* V2RuPt [Cmmm]: OFR2 electronic density of states near the Fermi level (within about 0.4 eV) 0.805 states/eV per atom
* tetragonal Ge1 Pb7 Sn8 [P-4], (110) biaxial strain, ε = -1.6%: WC electronic density of states near the Fermi level (within about 0.4 eV) 0.191 states/eV per atom
* RhSn2 [Fddd]: N12 electronic density of states near the Fermi level (within about 0.4 eV) 0.473 states/eV per atom
* hexagonal Al6 Fe1 Ga2 [P-62m], parallel magnetic moments: DFT-LDA electronic density of states near the Fermi level (within about 0.4 eV) 0.357 states/eV per atom, spin polarization near the Fermi level -0.24 %, largest local magnetic moment (spin contribution) 0.330 μB
* cubic Bi1 Pt1 S1 [P2_13]: HSE06 hybrid DFT electronic density of states near the Fermi level (within about 0.4 eV) 0.358 states/eV per atom, modulus of rigidity (Hill average) 37.52 GPa, VRH-averaged elastic modulus E 100.9 GPa, elastic constant C11 168.8 GPa, elastic constant C12 77.29 GPa, elastic constant C44 32.86 GPa
* orthorhombic Hf1 Nb1 Si2 Ta1 W1 [Amm2]: DFT (PBEsol) electronic density of states near the Fermi level (within about 0.4 eV) 0.634 states/eV per atom, configurational energy (Cm ordering taken as zero) 0.292 meV/atom
* tetragonal Ba6 Bi3 S2 [I4/mmm]: AM05 electronic density of states near the Fermi level (within about 0.4 eV) 0.498 states/eV per atom
* NiGaSe2 [Amm2]: BLYP electronic density of states near the Fermi level (within about 0.4 eV) 0.592 states/eV per atom
* hexagonal Nb1 Te2 [P6_3/mmc], (0001) biaxial strain, ε = +1%: r2SCAN+D3(BJ) electronic density of states near the Fermi level (within about 0.4 eV) 0.645 states/eV per atom, strain energy per atom 1.877 meV/atom, average in-plane stress (tensile positive) 1.275 GPa
* monoclinic Al2 Ga1 Ge1 Rh1 Sc3 Sn1 [Pm]: DFT (PBEsol) electronic density of states near the Fermi level (within about 0.4 eV) 0.364 states/eV per atom
* monoclinic Co1 Ge2 Ir2 Pt1 Si6 [Pm]: DFT (PBEsol) electronic density of states near the Fermi level (within about 0.4 eV) 0.292 states/eV per atom
* hexagonal Se8 Ta1 W3 [P-6m2]: r2SCAN+rVV10 electronic density of states near the Fermi level (within about 0.4 eV) 0.203 states/eV per atom